Simulation summary

With r2SCAN+rVV10, we obtain for hexagonal tungsten carbide (11-20) on trigonal titanium ditelluride (0001) an ideal work of separation (W$_{sep}$) of 1.21 J/m², a shortest interatomic distance across the interface of 2.79 angstrom and a CPD of -0.28 eV.